Calculated properties

Within r2SCAN+rVV10, O-vacancy defect near the interface between SiO2 and Si(001) (5.9 Å into the amorphous SiO2 from interface 1, total charge 0, reaction: Si-Si + a free H atom → Si• + H-Si, or a bridge of H) (remark: one path at one site in one model; not checked against measurements) is found to have a ΔE = E_final − E_initial of -0.83 eV.

In migration by the vacancy mechanism in IrO2 (P42/mnm) (on Ir's site, paired with a vacancy of Ir) was studied in DFT-r2SCAN (remark: not checked against measurements), where its Eb(solute–vacancy), with Eb > 0 for attraction equals 0.03 eV.

Within optB88-vdW//rev-vdW-DF2, the dissociation of adsorbed SiH3CH3 into adsorbed CH3 and SiH3 on Si-terminated TaSi2(10-12) with 9.2 preadsorbed Cl atoms per nm² (1.53 nm² cell) (remark: not checked against measurements; the surface itself rearranges; the layer rearranges into a higher form than its reference, and a lower one may exist; the layer has a lower arrangement that the search missed; may include a further rebuilding of the surface; the layer is metastable) is found to have a reaction energy E_rxn, non-interacting separate adsorbates of 1.50 eV.

zinc-blende Al0.75Sc0.25N co-doped with 4.17% Si on the cation sublattice and 4.17% C on the anion sublattice (stress-free, one quasi-random Al34Sc12Si2C2N46 cell) was studied in DFT (LDA) (remark: not checked against measurements), where its energy referenced to the wurtzite polymorph equals 92.3 meV per formula unit.

Within HSE06 on r2SCAN geometries, a Zn atom (bonded to 4 O; 2.14 Å from the defect) at an O vacancy (charge 0; the missing O was bonded to 2 Ga and 1 Zn; nearest metals Ga at 1.4 Å, Ga at 1.7 Å, Zn at 2.1 Å, Ga at 3.5 Å and Ga at 3.8 Å) in amorphous Ga-Zn oxide (Ga:Zn = 2:1) (remark: such values missed their lab check; a learned potential made the glass) is found to have a ⁶⁷Zn quadrupolar coupling constant C_Q of 33.8 MHz.

Within PBEsol on r2SCAN+rVV10 geometries, a shorted capacitor of polar (Pca21) Hf0.5Zr0.5O2 (001) on Ti-ended TiN(111) and under Nb-ended NbN(111) (8 cation planes thick, ordered alloy, rock-salt TiN and rock-salt NbN strained to fit the film, abrupt single-domain model, polarization counted from cubic fluorite) (remark: not checked against measurements; an electrode reconstructed) is found to have an energy per unit area for upward polarization relative to downward of -0.37 J/m².

the transition state of the gas-phase protolysis TaH3Cp2 + CH3CH2OH → TaH2(CH3CH2O)Cp2 + H2 (singlet path) was studied in ωB97X-D3(BJ), where its bond-breaking Ta···H distance equals 2.12 angstrom, its Mayer bond order (MBO) of the Ta–H bond being broken equals 0.41, its bond-breaking H···O distance equals 1.34 angstrom, its Mayer bond order (MBO) of the H–O bond being broken equals 0.26, its length of the forming Ta–O bond equals 2.30 angstrom and its Mayer bond order of the developing tantalum–oxygen bond equals 0.48.

An O atom (neighbours Ga at 1.89 Å (which has 4 O), Zn at 1.97 Å (3 O), Zn at 2.06 Å (4 O), Zn at 2.28 Å (5 O); 2.22 Å from the defect) at an O vacancy (charge +2; the missing O was bonded to 4 Zn; nearest metals Zn at 2.1 Å, Zn at 2.4 Å, Zn at 2.6 Å, Zn at 3.0 Å and Ga at 3.2 Å) in amorphous Ga-Zn mixed oxide with a molar Ga-to-Zn ratio of 1:5 was studied in LAK with a full core hole on r2SCAN geometries (remark: such values missed their lab check; a learned potential made the glass; includes a lasting rearrangement of the glass), where its O K-edge XAS onset shift vs. the same atom in the defect-free structure equals -0.24 eV and its O K-edge NEXAFS centroid shift referenced to the same atom without the defect equals -0.29 eV.

N bound to the W vacancy in WC (P-6m2) was studied in PBEsol on rescaled r2SCAN geometries (remark: not checked against measurements), where its base-10 logarithm of the number of vacancies per host atom needed to bind half of the nitrogen atoms at 100 °C equals -64.0, its base-10 logarithm of the number of vacancies per host atom needed to bind half of the nitrogen atoms at 400 °C equals -36.0 and its base-10 logarithm of the number of vacancies per host atom needed to bind half of the nitrogen atoms at 800 °C equals -23.0.

The reaction Si-H* + Zr(MeCp)2Me(OMe) → Si-Zr(MeCp)2(OMe)* + CH4 (ligand exchange on a hydrogen-ended surface) on (2×1) dimer reconstruction of silicon (100) bearing one chemisorbed hydrogen atom on each dimer atom (1.18 nm² cell) was studied in HSE06-D3(BJ)//r2SCAN+rVV10 (remark: not checked against measurements; crowded by its periodic images), where its Ea (from the adsorbed state) equals 1.24 eV, its ETS relative to the separated reactants equals 0.42 eV, its reverse barrier from the adsorbed products equals 1.71 eV and its overall kinetic barrier (largest E_later − E_earlier over all pairs of states, counting desorption) equals 1.24 eV.

Within PBE0-D3(BJ)/SMD//B3LYP-D4, the aqueous oxidation of the Ga-P bond of GaCl2(H2O)-PH2 (a cluster model of GaP) by H2O2 (3 further explicit waters, etchant at 1 mol/L, multistep oxidation) (remark: this method missed its lab check; includes the metal's uptake of water; the metal may hold too few waters) is found to have a free energy ΔG at 25 °C of the first activated complex, for transfer of H, taking the separated reactants as zero of 46.1 kJ/mol, a G(INT1) − G(separated reactants), intact bond, metal with no new group other than water, 25 °C of 18.6 kJ/mol, a relative free energy ΔG of transition state 2 (Ga–O bond making accompanied by 3 H transfers) at 25 °C with the separated reactants taken as zero of 60.6 kJ/mol, a Gibbs free energy change at 25 °C from the separated reactants to the second intermediate, with the bond intact and a new non-water ligand on the metal center of 20.6 kJ/mol and a relative free energy of the third TS with respect to the separated reactants, P-O forms, Ga-P breaks, O-O breaks and H transfers, 25 °C of 81.9 kJ/mol.

gaseous BaBr (name: barium monobromide) was studied in binary-encounter-Bethe (BEB) theory on G0W0 levels//ωB97X-D3(BJ) (remark: not checked against measurements; too low, as an outer core shell is left out), where its electron-impact ionization rate constant (Maxwellian EEDF, Te = 2 eV) equals 5.8e-15 m³/s, its electron-impact ionization rate constant (Maxwellian EEDF, Te = 3 eV) equals 1.9e-14 m³/s, its electron-impact ionization rate constant (Maxwellian EEDF, Te = 5 eV) equals 5.7e-14 m³/s and its electron-impact ionization rate constant (Maxwellian EEDF, Te = 10 eV) equals 1.5e-13 m³/s.

A Zn atom (bonded to 4 O; 3.39 Å from the defect) (the higher in coupling of 2 such) at an O vacancy holding one H (charge -1; as H on metal; the missing O was bonded to 1 Ga and 2 Zn; nearest metals Ga at 1.8 Å, Zn at 1.9 Å, Zn at 2.5 Å, Ga at 2.9 Å and Zn at 3.4 Å) in amorphous In-Ga-Zn oxide (In:Ga:Zn = 1:3:6) was studied in HSE06 on r2SCAN geometries (remark: such values missed their lab check; a learned potential made the glass; it may ionize in a larger cell; metals trap two of the electrons, and in HSE06 such forms are almost never as stable as charge +1), where its ⁶⁷Zn quadrupolar coupling constant C_Q equals 20.3 MHz.

Within RPBE//rev-vdW-DF2, the reaction Cu(hfac)(cod)(g) + [Al(N(CH3)2)3]2(g) → CuAl(s) + Al(N(CH3)2)2(hfac)(g) + cod(g) + 4 CH3NCH2(g) + 2 H2(g) (cod: 1,5-cyclooctadiene, hfac: hexafluoroacetylacetonate) (remark: this method missed its lab check, putting depositions too far uphill) is found to have a ΔE_rxn (electronic) of 3.26 eV, a ΔG_rxn (200 °C, each gas at 1 bar) of -2.12 eV, a ΔG_rxn (300 °C, each gas at 1 bar) of -3.08 eV and a ΔG_rxn (400 °C, each gas at 1 bar) of -4.03 eV.

Within DFT-r2SCAN, an In atom (neighbours O at 2.03, 2.22, 2.29 and 2.30 Å; nearest metal In at 3.06 Å; 3.48 Å from the defect) with the most spin in its sphere at an O vacancy holding one H (charge 0; as H on metal; the missing O was bonded to 2 In and 1 Ga; nearest metals Ga at 2.1 Å, In at 2.4 Å, In at 2.8 Å, In at 3.2 Å and In at 3.5 Å) in a-In–Ga–Zn–O with cation ratio In:Ga:Zn = 10:1:1 (remark: a learned potential made the glass; it may ionize in a larger cell; this form is never the stable one in HSE06) is found to have a local s spin magnetization inside the PAW sphere of 0.187 electrons, a p-projected spin density integrated over the atomic PAW sphere of 0.085 electrons and a d-orbital spin population in the atom's PAW sphere of -0.003 electrons.

Within DFT-r2SCAN, W_Hf-Al_Zr in ordered Hf0.5Zr0.5O2 (Pc) (polar orthorhombic phase, Hf and Zr in alternate (001) planes, charge +1, atom: W with 7 O at 1.85 to 2.24 Å, part of the defect) is found to have a net Bader charge on W in the ground state of 3.05 e.